Calculated properties

| formula | symmetry | method | result |
|---|---|---|---|
| Ba3 Nb4 O15 Ti1 | #7 | HSE06 hybrid DFT | calculated lowest direct bandgap 4.18 eV; calculated band gap with SOC 3.70 eV |
| YPtGeSi | Cmcm | r2SCAN meta-GGA | average volume per atom 18.8 Å^3/atom |
| Rb3PrBi2Se6 | C2/m | r2SCAN+rVV10 | electron DOS effective mass 0.85 m0; CB effective density of states at 300 K 2e+19 per cm³; spacing of the two lowest CBs 0.75 eV; hole effective mass mp* 1.1 m0; valence band DOS mass 4.7 m0; effective density of states in the valence band at 300 K 2.5e+20 per cm³ |
| H1 La1 O1 | #129 | r2SCAN+SOC | valence-band spin splitting 0.00 meV; spin-splitting coefficient αVB 0.00 eV Å; spin-orbit-induced spin splitting in the conduction band 0.00 meV; CB spin-splitting coefficient α 0.00 eV Å |